First-principles data

Compound & Case & Theory & Remark & Shortest Mo–Mo bond length [Å] & Longest Mo–Mo bond [Å] & Distance from surface Mo to the bonded Si atom of the adsorbate [Å] \\
\hline
pristine molybdenum (110) substrate & surface Mo atom (bonded to 10 Mo, and to Si of the adsorbate; level with the adsorbate-free surface's top heavy atom) beside reacted SiMeCl3 (split into CH3Si (on Mo) and 3 × Cl (on Mo)), surface concentration Γ = 0.89 nm⁻² & r2SCAN+rVV10 & other products may be lower & 2.64 & 3.27 & 2.42 \\